Computed values

Q: What does r²SCAN ΔSCF on r²SCAN+rVV10 geometries give for an O atom (bonded to C and Hf, and to Hf of the surface; one of 2 alike) of intact adsorbed Hf(OtBu)4 on hydroxylated monoclinic HfO2(-111), with 2.3 terminal OH and 2.3 bridging OH per nm² (coverage 0.57 per nm²) (remark: its lab check passed, but had no case like this)?
A: The O 1s core ionization energy (relative to the vacuum level of the surface with no adsorbate, calibrated using one experimental peak) is 536.02 eV, the O 1s binding energy shift relative to the substrate peak is 0.82 eV, the ΔBE_initial(O 1s) vs. substrate peak is 0.35 eV and the screening component of the substrate-referenced oxygen 1s binding-energy shift is 0.47 eV.

Task: estimate the r²SCAN on HSE06 geometries result for F_O-Al_Zr in HfZrO4 [Pc] (polar orthorhombic phase, Hf and Zr in alternate (001) planes, charge -1, spin 1/2, on the O site with 1 Hf and 2 Zr at a mean 2.11 Å, about C1 symmetry, nucleus: F with 1 Al at 1.93 Å, 1 Hf at 2.42 Å and 1 Zr at 2.47 Å, part of the defect, 2.47 Å from the atom with the most spin).
Answer: spin density integrated over the atom's Voronoi cell 0.050 electrons

Task: estimate the LAK on r²SCAN geometries result for an O atom (bonded to 4 In; 2.61 Å from the defect) at interstitial H (charge +1; as a hydroxyl; nearest metals Zn at 2.2 Å, Zn at 2.5 Å, In at 2.6 Å, In at 2.6 Å and In at 2.8 Å) in amorphous indium-zinc oxide (1:2 In:Zn) (remark: such values missed their lab check; a learned potential made the glass).
Answer: C_Q(¹⁷O) 1.34 MHz

Q: What does r²SCAN+rVV10 on rev-vdW-DF2 geometries give for an ordered monolayer of the phosphonic acid C6H7O3P (R-PO(OH)2 → RPO3H* + H*, R = phenyl, H* on a surface anion) on pristine (110) face of RuO2 (remark: not checked against measurements; r2SCAN+rVV10's magnetism here may be an artefact; a small difference, which magnifies errors; at one density or more, without spin, though the layer may be magnetic)?
A: The reaction energy per additional molecule as coverage goes from 2.55 to 3.40 nm⁻² (negative if favourable) is -2.1 eV.

Task: estimate the DFT-HSE06 result for O on As's site next to Se on As's site in zinc-blende GaAs [F-43m] (charge +1, spin 1/2, about Cs symmetry, nucleus: O with 3 Ga at 2.01 to 2.02 Å, part of the defect, 2.98 Å from the atom with the most spin) (remark: this charge is never the stable one).
Answer: ¹⁷O HFC principal value Aii (lowest in magnitude) -92.2 MHz, ¹⁷O principal hyperfine coupling constant (middle by magnitude) -92.4 MHz, ¹⁷O HFC principal value Aii (greatest in magnitude) -114 MHz and core-polarisation term of the isotropic ¹⁷O HFCC 4.27 MHz

Task: estimate the transition-state theory on HSE06-D3(BJ)//r²SCAN+rVV10 result for the reaction O-BMe2* + O3 → O-BMe(OOOMe)* (oxidant's insertion; following O-H* + BMe3 → O-BMe2* + CH4; the grafted B is bonded to one O of the surface) on low-cristobalite SiO2(101) with 4.9 single silanol groups per square nanometre (1.63 nm² supercell) (remark: not checked against measurements; a barrierless path may exist; a lower path may exist; one determinant describes ozone poorly; other bonds change too).
Answer: log10 of the number of barrier crossings per second per free site from the gas at 1 Torr, 100 °C -0.2, log10 of the number of barrier crossings per second per free site from the gas at 1 Torr, 200 °C 0.2, log10 of the number of barrier crossings per second per free site from the gas at 1 Torr, 300 °C 0.5, log10 of the number of barrier crossings per second per free site from the gas at 1 Torr, 400 °C 0.7, log10 of the rate coefficient in s⁻¹ for crossing the barrier out of the adsorbed state at 100 °C 7.5 and log10 of the rate coefficient in s⁻¹ for crossing the barrier out of the adsorbed state at 200 °C 8.2

Q: What does RPBE//r²SCAN+rVV10 give for the reaction AlCl3(g) → AlCl2* + Cl* (dissociative adsorption; AlCl2 goes to the Al adatom and Cl to the Al rest atom) at an adatom and the nearest rest atom (bare Al and bare Al) on clean AlN(0001)-2×2 with Al adatoms (1.00 nm² cell) (remark: r2SCAN+rVV10 missed its lab check on barriers; a barrierless path may exist; a lower path may exist; one fragment hasn't reached its own site; the saddle may be that of another motion)?
A: The surface reaction barrier from the adsorbed reactant, E_act is 0.56 eV and the apparent activation energy (TS relative to the separated reactants) is -1.66 eV.

Q: What does LAK on r²SCAN geometries give for an O atom (bonded to 4 Zn; 2.70 Å from the defect) at interstitial H (charge +1; as a hydroxyl; nearest metals Zn at 2.4 Å, Zn at 2.5 Å, Zn at 2.7 Å, In at 2.8 Å and Zn at 3.0 Å) in amorphous In-Zn oxide (In:Zn = 1:3) (remark: such values missed their lab check; a learned potential made the glass; the sign means little, as η is near 1)?
A: The C_Q(¹⁷O) is 1.33 MHz.

Task: estimate the harmonic transition-state theory on r²SCAN+rVV10//rev-vdW-DF2 result for surface decomposition of Al(CH2CHCH2)Cl2* to Al(CH2CHCH2)Cl* + Cl* on the Al termination of NiAl(100) (remark: the same calculation in rev-vdW-DF2 missed its lab check on barriers).
Answer: decadic logarithm of the forward rate coefficient in s⁻¹ at 200 °C 10.5, decadic logarithm of the forward rate coefficient in s⁻¹ at 300 °C 10.9, decadic logarithm of the forward rate coefficient in s⁻¹ at 400 °C 11.2, log10 kb (s⁻¹ per site, unit coverages) at 300 °C 9.3 and log10 of the probability of reaction per surface impingement from the gas at 300 °C 0.0

Task: estimate the r²SCAN+rVV10 on rescaled rev-vdW-DF2 geometries result for a single hydrogen solute atom on a substitutional site 1.2 Å below the (110) surface of rhodium (H at the side of the vacancy, vacancy formation included) (remark: the same calculation in rev-vdW-DF2 missed its lab check on pure metals).
Answer: E_f(H_Rh) with μ_H = ½ E(H2, g) and μ_Rh from bulk Rh 0.99 eV and impurity segregation energy, E(this site) − E(same site type 5.2 Å deep) -0.56 eV

Q: What does r²SCAN with HSE06 band edges give for the point defect Nb_Zn in ZnSe (remark: a further charge may be stable)?
A: The lower end of the stable charge-state range is 0.00 e.

Task: estimate the DFT-HSE06 result for interstitial oxygen near the interface between amorphous Al2O3 and the underlying amorphous SiO2 (3.4 Å into amorphous Al2O3 from interface 1, bonded to 1 O + 1 Si at charge +1 and to 2 Si at charge -2) (remark: one site in one model; shallow levels aren't counted; includes a wider rearrangement of the stack; the defect moves or rebonds away from this site; its depth differs with its charge).
Answer: stable charge state at the a-Al2O3 VBM 1 e and stable defect charge for the Fermi level at the bottom of the conduction band of amorphous Al2O3 -2 e

Q: What does HSE06 on r²SCAN geometries give for an O atom (bonded to 2 In and 1 Ga; 3.32 Å from the defect) at interstitial H (charge -1; as H on metal; nearest metals In at 1.8 Å, In at 2.3 Å, Ga at 2.5 Å, In at 3.2 Å and Ga at 3.5 Å) in amorphous indium-gallium oxide (2:1 In:Ga) (remark: such values missed their lab check; a learned potential made the glass; usually not the lowest form at this charge)?
A: The C_Q(¹⁷O) is 5.82 MHz.

Task: estimate the HSE06 ΔSCF result for a Si atom (bonded to 1 H at 1.49 Å and 3 Si at 2.31 to 2.53 Å; 3.9 Å from the defect's centre; 0.9 Å into the Si from the interface) at a regular Si-Si bond with added H (charge -1; 0.3 Å into the amorphous SiO2 from the interface) in a stack of Si(001)–SiO2 interface (remark: atoms' shifts narrowly missed their lab check; one small model of the interface; the passivant doesn't stay bonded at the defect; the frozen core made Si's shifts 12% too large in test molecules).
Answer: Si 2p core-level shift (CLS) referenced to the same atom in the defect-free cell -1.18 eV

Q: What does DFT-HSE06 give for Te_Si-Bi_Si in Si (overall spin moment 0 μB when the defect charge is +1, 1 μB when it is 0) (remark: it has rearranged away from the named sites; depends on the cell's size)?
A: The (+1/0) CTL above the VBM is 1.06 eV and the (+1/0) CTL below the CBM is 0.08 eV.

Q: What does HISS give for Sn on Ga's site next to interstitial H in wurtzite GaN [P63mc] (net spin 0 μB at charge +2 and 1 μB at charge +1, in a metastable form at charge +2) (remark: one charge is never the lowest (negative U); the pair isn't bound at some charges; one vibration describes it poorly; such values missed their lab check)?
A: The SHR in charge state +2, from the geometry of charge state +1 is 35, the effective phonon energy at charge +2, +2/+1 configuration coordinate is 44 meV, the effective phonon energy at charge +1, +2/+1 configuration coordinate is 50 meV and the spectral width of the emission at T = 0 K (h⁺ capture, initial q = +1) is 0.39 eV.

Task: estimate the r²SCAN+rVV10//rev-vdW-DF2 result for an adlayer of NO on Al/Ru-terminated RuAl(110) (1.01 nm² cell) (remark: not checked against measurements; at best metastable in rev-vdW-DF2; the slab's lower magnetic state isn't used).
Answer: average adsorption energy per adsorbate at a coverage of 9.9 nm⁻² (negative if bound) -2.50 eV and average adsorption energy per adsorbate at a coverage of 15.8 nm⁻² (negative if bound) -1.69 eV

Q: What does ωB97X-D3(BJ) give for the precursor complex in the gas-phase ligand metathesis of TiH2F2 with BH3 giving TiH3F and BH2F (S = 0)?
A: The H–B Mayer BO (additional inter-reactant bond) is 0.64 and the Hirshfeld charge of the first reactant fragment is 0.10 e.

Q: What does r²SCAN with half a core hole give for an O atom (neighbours Ga at 1.90 Å (which has 4 O), In at 2.02 Å (4 O), In at 2.07 Å (5 O)) in amorphous InGaZnO4 of low density (4.75 g/cm³) (defect-free, quenched sample 8, 1 eV broadening, energy scale calibrated to ZnO's measured peak) (remark: such values missed their lab check; a learned potential made the glass)?
A: The oxygen K-edge photoabsorption onset (defined by σ reaching 0.25 Mb) is 531.85 eV, the O K-edge XAS centroid (528–548 eV) is 539.01 eV, the O K-edge XAS peak position (1st of 4 peaks) is 533.7 eV, the E_peak (O K-edge XAS, 2nd of 4 peaks) is 537.5 eV, the O K-edge XANES peak position (peak 3 of 4) is 541.8 eV and the photon energy of the 4th of 4 absorption maxima at the oxygen K edge is 544.4 eV.

Q: What does rev-vdW-DF2 give for Cu(CH3N(CH3)CH2C(CH3)O)(dmap) adsorbed on Al/Cu-terminated θ-CuAl2(101) (dmap: 1-dimethylamino-2-propoxide) (remark: a bond is so stretched that an adsorbate may be little more than its pieces)?
A: The net Bader charge of the adsorbate is -2.34 e, the work function change upon adsorption at one adsorbate per 1.88 nm² is -1.32 eV and the highest unscaled harmonic adsorbate frequency ω_max is 3128 cm⁻¹.

Q: What does r²SCAN+rVV10 give for the etch step *AlF2 + *O + HF(g) + HF(g) → *AlF2-F + *O-H + HF(g) (HF splitting its H-F bond over AlF2 and O, with a second HF as the proton's relay) on α-Al2O3(0001) fluorinated to 5.1 terminal F and 5.1 bridging F per nm² (cell area 1.37 nm²) (remark: not checked against measurements)?
A: The coadsorption energy E_coads of both reactant molecules (negative = bound) is -1.64 eV and the rxn energy (sep. reactants → sep. products, best site found) is -0.79 eV.

Task: estimate the DFT-r2SCAN result for bulk GaSb (F-43m) in which 3.12% of the antimony sites are occupied by carbon (impurity density 5.5×10²⁰ cm⁻³) (neutral dopants in a periodic supercell, lattice constants fixed at the undoped r2SCAN+rVV10 values, without SOC) (remark: not checked against measurements).
Answer: distance of EF below the VB edge (undoped host, equal number of holes, jellium countercharge) 0.253 eV

Q: What does PBEsol on HSE06 geometries give for Y_Ge-Si_Ge in alpha-quartz GeO2 (charge 0, spin 1/2, about C1 symmetry, nucleus: Ge with 4 O at 1.70 to 1.77 Å, 4.04 Å from the atom with the most spin) (remark: a lower, rearranged state exists; the isotropic part lacks core polarization)?
A: The ⁷³Ge isotropic HF parameter a is 4.15 MHz and the ⁷³Ge anisotropic hf coupling A_aniso (A∥ = A_iso + 2A_aniso) is -0.13 MHz.

Q: What does DFT-r2SCAN give for interstitial H in amorphous In-W oxide (In:W = 5:1) (charge -1, with H bonded to In at 1.92 Å, In at 1.92 Å, and 2.45 Å from the nearest O) (remark: a learned potential made the glass; this method's wavenumbers just missed their lab check)?
A: The highest harmonic wavenumber of H is 1210 cm⁻¹ and the QTAIM charge of H is -0.41 e.

Task: estimate the transition-state theory on ωB97M-V//r²SCAN+rVV10 result for the reaction O-H* + SiH3(NiPr2) → O-SiH3* + HNiPr2 (first ligand exchange) on 4H-SiC(0001) saturated with OH, one on every outermost Si atom (0.98 nm² supercell) (remark: r2SCAN+rVV10 missed its lab check on barriers; a higher saddle may lie on the way; a lower path may exist; on the hexagonally stacked one of this polytype's two terraces).
Answer: log10 of the rate coefficient in s⁻¹ for crossing the barrier out of the adsorbed state at 100 °C 4.1, log10 of the rate coefficient in s⁻¹ for crossing the barrier out of the adsorbed state at 200 °C 5.9, log10 of the rate coefficient in s⁻¹ for crossing the barrier out of the adsorbed state at 300 °C 7.0 and log10 of the rate coefficient in s⁻¹ for crossing the barrier out of the adsorbed state at 400 °C 7.8

Q: What does r²SCAN+rVV10 give for the reaction Zr-O + HCl → Zr-Cl + H-O of one molecule with one Zr-O bond in a-Zr2Al2O7 (single 2.06 Å bond chosen for a low TS, attacked Zr in ZrO_7 coordination, leaving O in OAl_1Zr_2 coordination with angles of 101° and 137° to the bond, in the product) (remark: a learned potential made the glass; other bonds change too; the molecule falls apart with no barrier; the attacked bond doesn't fully break)?
A: The net Bader charge of the zirconium atom under attack is 2.66 e, the net Bader charge on the departing O is -1.44 e, the partial charge (Bader) on the molecule's Cl is -0.80 e and the Bader effective charge of the H atom that undergoes transfer is 0.64 e.

Q: What does RPBE on rescaled rev-vdW-DF2 geometries give for the I_Si defect 2.6 Å beneath the Si/Ti-terminated (0001) surface of Ti5Si3 (remark: the same calculation in rev-vdW-DF2 missed its lab check on pure metals)?
A: The I_Si defect formation energy with chemical potentials fixed by gas-phase HI minus ½ H2 for I and the elemental solid for Si is 3.01 eV.

Q: What does HSE06 on r²SCAN geometries give for a Ga atom (bonded to 4 O at 1.81 to 1.93 Å) in amorphous indium-gallium oxide (1:1 In:Ga) (defect-free quenched configuration #5) (remark: such values missed their lab check; a learned potential made the glass)?
A: The NQCC C_Q for Ga-71 is -27.7 MHz.

Task: estimate the r²SCAN+rVV10 result for a surface N atom (bonded to 2 Si, and to C of the adsorbate; 0.3 Å below the adsorbate-free surface's top heavy atom) beside reacted hexafluorobutadiene (split into C2F3 (on N and Si), C2F2 (on N and Si) and F (on Si)) on bare β-Si3N4(0001) (coverage 0.67 per nm²) (remark: the surface is metastable, as it has a lower form; other products may be lower).
Answer: smallest bond length d(N–Si) 1.74 Å, largest bonded N–Si distance 1.75 Å and bond length between surface N and adsorbate C 1.38 Å

Q: What does HSE06 + transition-state theory with r²SCAN prefactors give for interstitial hydrogen in amorphous indium silicon zinc oxide (In:Si:Zn = 3:1:2) (simulation cell of 145 atoms, sample ID 2) (remark: a learned potential made the glass; the activation energy is too high, to judge by measurements on In-Ga-Zn oxides)?
A: The base-10 logarithm of the defect diffusivity in cm²/s at 100 °C in the +1 charge state is -19.1, the base-10 logarithm of the defect diffusivity in cm²/s at 200 °C in the +1 charge state is -15.4, the base-10 logarithm of the defect diffusivity in cm²/s at 300 °C in the +1 charge state is -13.0 and the base-10 logarithm of the defect diffusivity in cm²/s at 400 °C in the +1 charge state is -11.3.

Task: estimate the result of a mean-field microkinetic model on rev-vdW-DF2 (worse than guessing on published processes) for thermal ALD of Ni on Ni(111) from Ni(Me-amd)2, then Al(CH3)3 (doses: 10 Pa for 2 s then 100 Pa for 10 s, with 5 s purges, Me-amd: N,N'-dimethylacetamidinate) (remark: this model missed its lab check; the model has no sink for the precursor's carbon, so any that stays limits growth; no growth of Ni, with solid C favoured; that may be false, as this functional puts deposition too far uphill).
Answer: net Ni deposition per ALD cycle at 100 °C 0.00 atoms/nm²

Task: estimate the transition-state theory on r²SCAN+rVV10 result for a single Au adatom at a close-packed step of Al(100) (remark: this method missed its lab check on barriers; the prefactor is assumed, and may be tenfold off).
Answer: push-out rate per path for descending the step at 25 °C 180 s⁻¹, push-out rate per path for descending the step at 100 °C 20000 s⁻¹, push-out rate per path for descending the step at 250 °C 4.3e+06 s⁻¹ and push-out rate per path for descending the step at 400 °C 8.4e+07 s⁻¹